DFT results

- ordered Mg0.5Cd0.5Te [Pmc21, No. 26], selenium incorporated on the tellurium sublattice (site 1 of 2), 12.5% Se: HSE06 hybrid DFT calculated widest DOS gap near the Fermi level EF 2.158 eV, calculated energy gap between occupied and unoccupied states 2.158 eV